First-principles data

Task: estimate the r²SCAN + T-matrix and Boltzmann transport result for Ca replacing Si in 3C-silicon carbide (q = +1, S = 3/2, without phonon–carrier scattering, n_def = 1×10²⁰ cm⁻³) (remark: this method missed its lab check on dopants that give free carriers; the defect's scattering is probably a little low; leaves out scattering by the defect's spin or reorientation; may not be converged in the phonon mesh).
Answer: reduction of the lattice thermal conductivity at 300 K 68 % and added thermal resistivity at 300 K 4.2 m K/kW